* ordered In0.25Al0.75As0.75Sb0.25 (010) (space group Cm, no. 8), 8.3 Å thin film: HISS calculated direct band gap 2.228 eV
* PPd2 (space group Cmc2_1, no. 36): DFT (r2SCAN) lattice parameter along the a axis 3.324 angstrom, lattice parameter b 16.71 angstrom, c 6.331 angstrom, ρ_calc 9.211 g/cm³, mean distance to the closest neighbouring atom 2.383 angstrom, mean separation ⟨d⟩ between phosphorus and its 6 closest neighbors 2.437 angstrom